Ag2CaSe2 (P-3m1) by vdW-DF2 => lowest optical phonon frequency at Γ (imaginary shown as negative) 50.82 1/cm
CaFe2Si2 (I4/mmm), -2% uniaxial strain along [100] by HSE (remark: doubtful) => lowest optical phonon frequency at Γ (imaginary shown as negative) 140.6 1/cm
ZrNi4Sn (F-43m) by LDA => lowest optical phonon frequency at Γ (imaginary shown as negative) 31.34 1/cm
In2RhY (Cmcm) by r²SCAN => lowest optical phonon frequency at Γ (imaginary shown as negative) 80.64 1/cm